Simulation summary

SnSb2Te4 on In2Se3-oct
functional: r2SCAN+rVV10
remark: unreliable, as it has next to no gap
binding energy: 14.33 meV/Å²
spacing: 3.525 Å
interface dipole: -0.235 eV

film of wolframite NiWO4(120) on triclinic HfZrO4(001) [baddeleyite (001)]
functional: r2SCAN+rVV10 with HSE06 band edges
valence offset (film less substrate): 0.60 eV
conduction offset (film less substrate): -0.88 eV

orthorhombic RuSb2(110)/cubic Cu3TaSe4(110) junction
functional: r2SCAN+rVV10
work of separation: 0.71 J/m²
shortest distance across: 2.57 Å
interface dipole: 0.30 eV

KTaO3/BaZr0.5Ge0.5O3 interface on a (001) GdScO3 substrate
functional: a dielectric-dependent hybrid + SOC
remark: this method failed a lab check: barrier for electrons
electron barrier from the first layer into the second: 2.321 eV

cubic AgSbF6(100)/cubic MgSe2(100) junction
functional: r2SCAN+rVV10
work of separation: 0.61 J/m²
shortest distance across: 2.02 Å
interface dipole: -0.43 eV

Pm-3m SrHg(111) on Pnma GeS(100)
functional: r2SCAN+rVV10 with HSE06 band edges
remark: this method failed a lab check: a barrier's change between two metals on one substrate
electron barrier: 0.69 eV
hole barrier: 1.00 eV

Fm-3m Ag(100) on P42/m PdS(001)
functional: r2SCAN+rVV10
shortest distance across: 2.52 Å
interface dipole: -0.99 eV

Ni(111) on YVO4(110) (zircon structure)
functional: r2SCAN+rVV10 with HSE06 band edges
electron barrier: 0.44 eV

4H-SiC/Si0.8Zr0.2O2 interface
functional: r2SCAN with hybrid band edges
remark: a learned potential made the glass
hole barrier: 3.14 eV

C15 ScNi2(110)/orthorhombic Sr2Nb2O7(010) junction
functional: r2SCAN+rVV10
remark: this method failed a lab check: work of separation
work of separation: 1.84 J/m²

Pnma NiSi(111) on P6/mmm YCo5(10-10)
functional: r2SCAN+rVV10
work of separation: 3.95 J/m²
shortest distance across: 2.34 Å
contact potential: 0.00 eV

Ru3Ta/HfSiO4
functional: DFT-r2SCAN
remark: a learned potential made the glass; this method failed a lab check: effective work function on HfO₂
effective work function: 4.537 eV

P-4m2 InGaAs2(112) [zincblende (110)] on F-43m BAs(110)
functional: r2SCAN+rVV10
work of separation: 1.09 J/m²
shortest distance across: 2.09 Å
interface dipole: -0.24 eV

GaN(0001) covered by NbB
functional: DFT-r2SCAN
interface energy: 1.92 J/m²

Fm-3m LaSe(100) on I23 Bi12SiO20(100)
functional: r2SCAN+rVV10
remark: this method failed a lab check: work of separation
work of separation: 1.92 J/m²

Pd(111) contact to 1L SnO
functional: r2SCAN+rVV10
unrelaxed work of separation: 2.426 J/m²
spacing: 2.171 Å
work function of the contact: 5.320 eV
change of vacuum level on adding the sheet: -1.213 eV

film of cubic ZnS(110) on cubic ScAuSn(110)
functional: r2SCAN+rVV10 with HSE06 band edges
valence offset (film less substrate): -1.94 eV
conduction offset (film less substrate): 1.30 eV

Pm-3m Ba3SnO(110) on Fd-3m LaRu2(110)
functional: r2SCAN+rVV10
work of separation: 1.49 J/m²
shortest distance across: 2.86 Å
contact potential: -1.53 eV

RhRu/HfO2
functional: DFT-r2SCAN
remark: a learned potential made the glass; this method failed a lab check: effective work function on HfO₂
effective work function: 4.508 eV

rhombohedral PdCoO2(01-12)/orthorhombic BaGeO3(001) junction
functional: r2SCAN+rVV10
remark: this method failed a lab check: work of separation
work of separation: 0.84 J/m²

P-31m Ta2N(10-10) on F-43m CuCl(110)
functional: r2SCAN+rVV10 with HSE06 band edges
remark: this method failed a lab check: a barrier's change between two metals on one substrate
electron barrier: 0.93 eV
hole barrier: 1.43 eV

Al0.625Ga0.375As0.125P0.875/In0.125Ga0.875As interface on a (110) GaAs substrate
functional: HSE06 + SOC
electron barrier from the first layer into the second: -0.174 eV
hole barrier from the first layer into the second: -0.698 eV
calculated first layer's gap: 1.979 eV
calculated second layer's gap: 1.108 eV

tetragonal HgCdTe2(100) [zincblende (110)]/wurtz-stannite AgCd2GaS4(100) junction
functional: r2SCAN+rVV10
work of separation: 0.35 J/m²
shortest distance across: 2.63 Å
interface dipole: -0.38 eV

P42/mnm NiF2(110) on R-3 ZnPdF6(12-32)
functional: r2SCAN+rVV10
work of separation: 0.91 J/m²
shortest distance across: 1.94 Å
interface dipole: -0.30 eV

3C-SiC(001) covered by HfC
functional: DFT-r2SCAN
interface energy: 3.07 J/m²

film of Zn(0001) on C(110) (diamond structure)
functional: r2SCAN+rVV10
remark: this method failed its lab check
work of separation: 2.45 J/m²
work of adhesion (at most twice the metal's surface energy): 1.15 J/m²
contact angle: 0 degrees

GaN(10-10) covered by WNi4
functional: DFT-r2SCAN
interface energy: 2.49 J/m²

film of cubic AlAs(110) on tetragonal AgInS2(110)
functional: r2SCAN+rVV10 with HSE06 band edges
remark: not checked against measurements
valence offset (film less substrate): 0.50 eV
conduction offset (film less substrate): 1.03 eV

film of cubic HfO2(111) on orthorhombic GeS(100)
functional: r2SCAN+rVV10 with HSE06 band edges
valence offset (film less substrate): -2.76 eV
conduction offset (film less substrate): 0.98 eV

trigonal Te(10-10)/rhombohedral TlSbTe2(10-14) junction
functional: r2SCAN+rVV10
work of separation: 0.37 J/m²
shortest distance across: 3.36 Å
interface dipole: 0.14 eV

amorphous Hf0.7Ge0.3O1.45N0.36 on 4H-SiC
functional: DFT-r2SCAN
remark: a learned potential made the glass
insulator density: 7.678 g/cm³
insulator's optical permittivity: 4.184

F-43m GaP(111)B on P-3m1 Tm2O2S(0001)
functional: r2SCAN+rVV10
work of separation: 1.03 J/m²
shortest distance across: 1.85 Å
interface dipole: 0.43 eV